| Crystal | Symmetry | Method | Result |
|---|---|---|---|
| TaNbN2 | P-6m2 | MACE-MPA-0 (machine-learned potential) | elastic constant C44 124.2 GPa; Poisson's ratio νH in the Hill approximation 0.311; polycrystalline longitudinal elastic wave velocity vl 7.444 km s⁻¹; transverse acoustic velocity vT in polycrystalline form 3.898 km s⁻¹; θD^el 585.2 K |
| YZrGe | I4/mmm | MACE-MPA-0 (machine-learned potential) | elastic constant C44 47.87 GPa; Poisson's ratio νH in the Hill approximation 0.244 |
| CaZnO2 | P3121 | MACE-MPA-0 (machine-learned potential) | elastic constant C44 26.50 GPa; Poisson's ratio νH in the Hill approximation 0.394; polycrystalline longitudinal elastic wave velocity vl 5.653 km s⁻¹; transverse acoustic velocity vT in polycrystalline form 2.366 km s⁻¹; θD^el 327.4 K |
| Pb3SnO6 | R-3 | MACE-MPA-0 (machine-learned potential) | elastic constant C44 45.37 GPa; Poisson's ratio νH in the Hill approximation 0.277; polycrystalline longitudinal elastic wave velocity vl 4.148 km s⁻¹; transverse acoustic velocity vT in polycrystalline form 2.304 km s⁻¹; θD^el 309.3 K |
| BaIrRh2In4 | R-3m | PET-OMat-S (machine-learned potential) | elastic constant C44 32.91 GPa; Poisson's ratio νH in the Hill approximation 0.269; polycrystalline longitudinal elastic wave velocity vl 3.525 km s⁻¹; transverse acoustic velocity vT in polycrystalline form 1.983 km s⁻¹; θD^el 230.6 K |
| PtAu8 | I4/mmm | MACE-MPA-0 (machine-learned potential) | elastic constant C44 33.06 GPa; Poisson's ratio νH in the Hill approximation 0.421; polycrystalline longitudinal elastic wave velocity vl 3.118 km s⁻¹; transverse acoustic velocity vT in polycrystalline form 1.151 km s⁻¹; θD^el 149.1 K |
| Hg3ZnTe4 | I-42m | DFT-PBEsol | elastic constant C44 22.88 GPa; Poisson's ratio νH in the Hill approximation 0.337; polycrystalline longitudinal elastic wave velocity vl 2.955 km s⁻¹; transverse acoustic velocity vT in polycrystalline form 1.465 km s⁻¹; θD^el 153.1 K |
| CdHg3Se3Te | R3m | DFT-r2SCAN | elastic constant C44 11.60 GPa; Poisson's ratio νH in the Hill approximation 0.371; polycrystalline longitudinal elastic wave velocity vl 2.994 km s⁻¹; transverse acoustic velocity vT in polycrystalline form 1.357 km s⁻¹; θD^el 145.1 K |